Computed values

Task: estimate the DFT-r2SCAN result for K2NaZnF6 (space group Fm-3m).
Answer: computed energy gap 0.00 eV